DFT results

At the r2SCAN meta-GGA level, Lu(BF4)F2 (space group P-42m) shows an energy of formation of -3.66 eV/atom.
According to HSE06, on the structure from r2SCAN, of the electrons alone, at long wavelengths, sodium metatantalate (NaTaO3) (space group R-3) has a birefringence in HSE06 of 0.288 and a refractive index in HSE06 of 1.830.
According to r2SCAN meta-GGA, LaRuSi (space group P4/nmm) has a phonon-limited resistivity at 300 K of 53.6 μΩ cm.
At the a calculation of effective masses (r2SCAN on HSE06's structure, without spin-orbit coupling) level, ThSeS (space group P42/mmc) shows a hole mass in the lightest direction of 0.30 mₑ, a hole mass in the heaviest direction of 1.53 mₑ, a holes' distance to the next band at their edge of 0.15 eV, an electrons' least distance to the next band, among the states near their edge of 0.00 eV and a holes' least distance to the next band, among the states near their edge of 0.00 eV.